Computed values

According to r²SCAN+rVV10, the reaction Si-Si + H2S → Si-SH + H-Si of one molecule with one Si-Si bond in amorphous Si₄₀C₄₄H₆₀ (SiC:H, [H] = 42 at.%) (at one 2.39 Å bond picked as typical, with the attacked Si bonded to 1 H, 2 C and 1 Si, and the leaving Si to 2 C and 2 Si at angles of 95°, 115° and 130° to the bond, before the molecule comes) (remark: the glass is a bond-switching model) has a Bader effective charge of the Si being attacked of 2.00 e and a leaving Si Bader charge of 1.65 e.